First-principles data

Within optB88-vdW, Cd$_{3}$Ga$_{2}$InS$_{3}$Sb$_{3}$ (space group Cm, monoclinic) (remark: doubtful: it includes the strain energy of another functional's geometry) is found to have a mixing energy relative to CdGaSbS and CdInSbS in the R3m structure of -0.911 meV per atom.